1. Hf2NiCu3AlGa in P3m1, at 2.5 GPa: r²SCAN change in volume -1.556 %
2. Nb₂Fe₃Co in P6₃/mmc, at 8 GPa: GGA-PBEsol change in volume -3.017 %
3. YAB (YAl₃B₄O₁₂), at 16 GPa: HSE change in volume -6.864 %
4. La₂OSeF₂ in R3̄m, at 16 GPa: r²SCAN change in volume -11.68 %
5. Sc₄Pt₂PdNi in R3̄m, at 4 GPa: r²SCAN change in volume -2.724 %
6. γ-MnS in P6₃mc, at 1.5 GPa: GGA-PBEsol (remark: not the ground state) change in volume -3.036 %
7. SnTaMoS₆ in P3m1, at 1.5 GPa: r2SCAN+rVV10 change in volume -3.469 %
8. NiCo₆Ag in P4/mmm, at 9 GPa: r²SCAN change in volume -4.540 %
9. WIn₂OF₅ in I4mm, at 3 GPa: r²SCAN change in volume -12.06 %
10. Ni3Sb in P63/mmc, at 5 GPa: r²SCAN change in volume -2.501 %
11. reidite (ZrSiO₄) in I4₁/a, at 8 GPa: HSE change in volume -2.967 %
12. NbRu₅CoAl₅ in I4̄m2, at 12 GPa: r²SCAN change in volume -4.749 %